[r²SCAN] AgSnGaF6 (space group P3), -1.5% biaxial strain in the (0001) plane: wavenumber of the lowest-lying optical phonon at the Brillouin zone centre (negative if imaginary) = 70.06 1/cm, one-third of the trace of the high-frequency dielectric tensor = 3.008, directionally averaged long-wavelength refractive index = 1.734, birefringence (ne − no) = -0.089
[GGA-PBEsol] InGdPtGe2 (space group I-4m2): wavenumber of the lowest-lying optical phonon at the Brillouin zone centre (negative if imaginary) = 46.65 1/cm
[PET-OMAD-S (machine-learned potential)] Cd3Cu (space group P4/mmm): wavenumber of the lowest-lying optical phonon at the Brillouin zone centre (negative if imaginary) = 57.73 1/cm
[GGA-PBEsol] In3P2Sb (space group I-4m2), at 3 GPa: wavenumber of the lowest-lying optical phonon at the Brillouin zone centre (negative if imaginary) = 34.85 1/cm, κl,avg (300 K) = 9.334 W/m·K, basal-plane (⊥ c) lattice thermal conductivity at room temperature = 11.04 W/m·K, average lattice thermal conductivity of the isotopically pure crystal at room temperature = 9.360 W/m·K
[SevenNet-0 (machine-learned potential)] Cu2CdVS2Se2 (space group Fmm2): wavenumber of the lowest-lying optical phonon at the Brillouin zone centre (negative if imaginary) = 45.18 1/cm
[r²SCAN] CrTaF6 (space group Fm-3m) (remark: doubtful: the run may have ended in a false, metastable or unconverged electronic or spin state): wavenumber of the lowest-lying optical phonon at the Brillouin zone centre (negative if imaginary) = -1022 1/cm
[rVV10] Ca2Ge4AsP3 (space group Pm): wavenumber of the lowest-lying optical phonon at the Brillouin zone centre (negative if imaginary) = 69.39 1/cm
[GGA-PBEsol] InGa4P2Sb3 (space group R3m), at 2 GPa: wavenumber of the lowest-lying optical phonon at the Brillouin zone centre (negative if imaginary) = 31.80 1/cm
[GGA-PBEsol] PdNiGeSi (space group Pmn2_1): wavenumber of the lowest-lying optical phonon at the Brillouin zone centre (negative if imaginary) = 100.3 1/cm, e-ph coupling constant = 0.276, 300 K electron mean free path = 10.65 nm
[SevenNet-0 (machine-learned potential)] Ba2LaFeO6 (space group Fm-3m), same cell size and shape as Ba2ScFeO6: wavenumber of the lowest-lying optical phonon at the Brillouin zone centre (negative if imaginary) = -33.68 1/cm
[HSE06+D3(BJ)] ZrMoS3Te (space group P3m1): wavenumber of the lowest-lying optical phonon at the Brillouin zone centre (negative if imaginary) = 33.33 1/cm
[GGA-PBEsol] AuInSn (space group P4/nmm): wavenumber of the lowest-lying optical phonon at the Brillouin zone centre (negative if imaginary) = 26.06 1/cm